DFT results

SnS2 (Fd-3m) by r2SCAN+rVV10 => modulus of rigidity 31 GPa, E-modulus 76 GPa
InGaAl5Sb5As2 (P1) by DFT (r2SCAN) => modulus of rigidity 34 GPa, E-modulus 85 GPa